DFT results

According to DFT-r2SCAN, EuV2PoO8 (space group I-4m2) (remark: One compound that might be among its lowest competing phases, V2Po4O9 (structure by analogy, space group Pnma, with 120 atoms in its primitive cell), went uncalculated, so the energy above the hull may be too low) has an energy above hull of 11 meV/atom. At the DFT-r2SCAN level, Sc2PdGe2 (space group C2/m) shows a magnetic moment of 0.09 μB per atom. At the DFT-r2SCAN level, MgCo6Ga5 (space group Immm) shows a volume of 11.9 Å³ per atom. According to DFT-r2SCAN, Rb3NpO4(OH)2·3H2O (space group C2/c) has an elastic constant (C44) of 9.5 GPa, an elastic constant (C55) of 10.3 GPa, an elastic constant (C66) of 11.4 GPa, an elastic constant (C15) of 5.5 GPa, an elastic constant (C25) of 0.3 GPa and an elastic constant (C35) of 8.7 GPa. At the DFT-r2SCAN level, Hf2MnCo (space group P4/mmm) shows a magnetic moment of 0.00 μB per atom. At the r2SCAN+rVV10 shifted to the HSE06 gap level, Rb2CePmS4 (space group P2/m) (remark: 4f levels left out) shows an onset of direct absorption at 1 per μm of 3.02 eV, a calculated onset above band gap of 0.16 eV, an onset of direct absorption at 10 per μm of 5.34 eV, a direct absorption at 589 nm of 0.00 per μm and an efficiency of an ideal solar cell 0.5 μm thick by direct absorption of 3.7 %. According to DFT-r2SCAN, V6CoAu (space group Pm-3) has a Curie Weiss temperature of -92 K. According to DFT-r2SCAN, NiRhGa2 (space group P4/mmm) has a width of hyperbolic range of 0.00 eV and a mean interband ε2 from 800 to 2500 nm of 28. According to DFT-r2SCAN, Ti2NiP5 (space group Pnma) has a formation energy of -0.82 eV per atom. At the DFT-r2SCAN level, K4Ti3S14 (space group C2/c) shows a distance to the next valence band of 0.13 eV. At the DFT-r2SCAN level, Sr2Pd4Zn3Sn (space group P-4m2) shows a reflectance (450 nm) of 52 %, a reflectance (550 nm) of 65 %, a reflectance (633 nm) of 66 % and a reflectance (650 nm) of 67 %. At the DFT-r2SCAN level, Ga6Cr4Se15 (space group Cm) shows a hole mass (at 3° from a) of 0.93 m_e, a hole mass (along b) of 3.1 m_e and a hole mass (at 3° from the normal to the ab plane) of 8.6 m_e.